DFT results

Mg5CrNi2O8 (space group P4/mmm) by PBEsol (remark: doubtful: two programs disagree under PBEsol) -> largest local magnetic moment (spin contribution) 2.804 μB
indium tribromide (InBr3), free-standing 2D crystal by HLE17 -> calculated minimum vertical band gap 3.439 eV
IrCoRhAl4 (space group Amm2), (001) biaxial strain, ε = +1% by r2SCAN -> lattice constant a 4.188 Å, unit-cell parameter b 5.753 Å, lattice parameter c 8.310 Å, calculated density 7.663 g/cm^3, average nearest-neighbor distance 2.515 Å, shortest center-to-vertex distance in the Al coordination polyhedron 2.505 Å
C13H11Br2N2Sb (space group Cm) by LAK (remark: doubtful) -> electron effective mass m* 3.22 m_0
Sc2SnO (space group P63/mmc) by MACE-MPA-0 (machine-learned potential) -> lowest zone-centre optic mode frequency (negative when imaginary) 58.03 cm⁻¹
BaAl4O7 (space group C2/c), +3.6% uniaxial strain along [001] by r2SCAN -> energy difference ΔE with respect to the unstrained lattice 8.938 meV atom⁻¹, uniaxial stress (tension positive) 5.974 GPa
Rh3Ni3Ru2Al8 (space group P4mm) by PBEsol -> heat of formation -0.85 eV atom⁻¹
RbNaCu2H4 (space group F-43m) by LDA -> volume per atom 12.7 A^3/atom
YCo3 (space group R-3m), uniaxial [0001] strain of +0.8% by vdW-DF-cx -> calculated band gap Eg 0.00 eV
niobium(IV) oxide (NbO2) (space group C2/m) by HSE06 (remark: doubtful) -> calculated minimum vertical band gap 0.837 eV
Mg4IrPtAl2 (space group P-6m2) by PET-OMAD-S (machine-learned potential) -> compression modulus 94 GPa
NbVRh6 (space group P-6m2) by PBEsol -> N(E) within ~0.2 eV of EF 0.632 states/eV per atom
Al2Ti2O7 (space group C2/c), P = 6 GPa by r2SCAN -> electron effective mass m* 2.33 m_0
Ca3SnO5 (space group I4/mcm) by LDA -> heat of formation -2.80 eV atom⁻¹
Ba3Mg3In2Ga (space group P-62m), (11-20) biaxial strain, ε = +3% by HSE03 (remark: doubtful) -> energy difference ΔE with respect to the unstrained lattice 7.470 meV atom⁻¹
ZrCuGe (space group P4/nmm) by MACE-MPA-0 (machine-learned potential) -> compression modulus 115 GPa
Cu3Sn2Sb (space group P4/mmm) by OFR2 -> volume per atom 18.2 A^3/atom
BiNiO3 (space group R3c), -1% uniaxial strain along [0001] by PBEsol+DMFT -> maximum dynamically screened moment of a d shell in the paramagnetic state 0.631 μB, maximum equal-time d-shell moment 1.382 μB, mass enhancement m*/m 2.675
Rh5Sn3 (space group Cmmm), -3.6% biaxial strain parallel to (001), zero out-of-plane strain by PET-MAD-S 1.6 (machine-learned potential) -> energy difference ΔE with respect to the unstrained lattice 50.98 meV atom⁻¹, ⟨σ∥⟩ (tension positive) -15.84 GPa
cesium tribromocuprate(II) (CsCuBr3) (space group I4/mmm) by PET-OMat-S (machine-learned potential) -> compression modulus 11 GPa
Nb3VO10 (space group P1), (001) biaxial strain, ε = +1.6% by r2SCAN -> volume per atom 11.9 A^3/atom
W3Mo2N5 (space group Cm) by PBEsol -> N(E) within ~0.2 eV of EF 0.513 states/eV per atom
CsBiTe2 (space group R3m) by LDA -> compression modulus 30 GPa
MnCo (space group P4/mmm) by PBEsol (remark: not the ground state) -> volume per atom 10.1 A^3/atom